Pd (No. 225), F in an interstitial position, P_HF = P_H2 = 1 bar, solid solution only, compounds not considered by DFT (r2SCAN) (remark: not checked against measurements; run without spin, though r2SCAN would give the crystal moments) => log10 of the solubility in F atoms per host atom (100 °C) -54.5, log10 of the solubility in F atoms per host atom (400 °C) -32.2, log10 of the solubility in F atoms per host atom (800 °C) -21.7
MoP (No. 187), F in an interstitial position, P_HF = P_H2 = 1 bar, solid solution only, compounds not considered by DFT (r2SCAN) (remark: not checked against measurements) => log10 of the solubility in F atoms per host atom (100 °C) -50.7, log10 of the solubility in F atoms per host atom (400 °C) -30.4, log10 of the solubility in F atoms per host atom (800 °C) -21.0
VC (No. 225), F in an interstitial position, F pushes one C aside and takes its lattice position, F2 atmosphere at 1 bar, barring compound formation by DFT (r2SCAN) (remark: not checked against measurements; run without spin, though r2SCAN would give the crystal moments) => log10 of the solubility in F atoms per host atom (100 °C) -2.3, log10 of the solubility in F atoms per host atom (400 °C) -2.8, log10 of the solubility in F atoms per host atom (800 °C) -3.0
Re (No. 194), bound vacancy–fluorine pair, vacancies in thermal equilibrium, F2 partial pressure of 1 bar, neglecting compound formation by PBEsol on rescaled r2SCAN geometries (remark: not checked against measurements) => log10 of the solubility in F atoms per host atom (100 °C) -30.5, log10 of the solubility in F atoms per host atom (400 °C) -18.7, log10 of the solubility in F atoms per host atom (800 °C) -13.2
Co (No. 194), bound vacancy–fluorine pair, FM order, vacancy fraction at its equilibrium value, P_F2 = 1 bar, formation of compound phases not considered by RPBE (remark: not checked against measurements) => log10 of the solubility in F atoms per host atom (100 °C) -13.4, log10 of the solubility in F atoms per host atom (400 °C) -8.8, log10 of the solubility in F atoms per host atom (800 °C) -6.6
WC (P-6m2), interstitial F, under 1 bar each of HF and H2, if no compound forms by r2SCAN+rVV10 on rescaled r2SCAN geometries (remark: not checked against measurements) => log10 of the solubility in F atoms per host atom (100 °C) -73.3, log10 of the solubility in F atoms per host atom (400 °C) -43.1, log10 of the solubility in F atoms per host atom (800 °C) -29.1